Simulation summary

At the AM05 level, ordered Mn2FeGe0.5Si0.5 in P-4m2 (at p = 4 GPa) (remark: doubtful) shows a density of states within about 0.2 eV of the Fermi level of 0.447 states/eV per atom, a spin polarisation near the Fermi level of 74.96 % and a largest spin moment on one atom of 2.559 μB.
At the PET-OMAD-S (machine-learned potential) level, Al2 N4 Sn1 Zn1 in I-4 shows a lowest optical phonon at the zone centre (negative if imaginary) of 160.8 cm⁻¹.
At the HSE06 level, Li1 Te2 Y1 in I4_1/amd shows a lowest optical phonon at the zone centre (negative if imaginary) of 49.83 cm⁻¹.
At the OFR2 level, Ag3 Bi6 Ni2 Pt1 in R-3 (-0.5% isotropic strain within the (0001) plane) shows a density of states within about 0.4 eV of the Fermi level of 0.396 states/eV per atom.
According to HSE06, N5 Ta2 Ti2 V1 in P-6m2 has a theoretical band gap of 0.00 eV.
According to r2SCAN, ordered Ba0.5Sr0.5LaSe3 in Cm (remark: doubtful) has a mean electron effective mass of 1.52 electron masses.
According to SOGGA, Bi1 Br3 Cl3 Cs1 Hg1 in P1 (constrained to the RbHgBiBr3Cl3 lattice) has a mean electronic relative permittivity of 3.534 and a long-wavelength refractive index (mean over directions) of 1.880.
At the r2SCAN level, Cd1 Cu2 Zr1 in Fm-3m (constrained to the ZrCu2Ga lattice) shows a density of states within about 0.2 eV of the Fermi level of 0.313 states/eV per atom and a mean Fermi velocity of 6.032 10⁵ m/s.
At the r2SCAN level, Hf2Si in I4/mcm (+2% uniaxial strain along [110]) shows a mean transverse strain of -0.427 %.
According to LDA, Be1 Cd2 O3 in Imm2 has a theoretical band gap of 0.46 eV.
At the PBEsol level, ordered Mg0.5Zn0.5O in Pmn2_1 (+0.8% isotropic strain within the (001) plane) shows an energy relative to the unstrained cell of 0.509 meV/atom and a mean in-plane stress, positive in tension of 0.992 GPa.
At the r2SCAN level, Sc6Co3InGa2 in Cmmm (remark: doubtful) shows a volume of 17.9 Å³ per atom.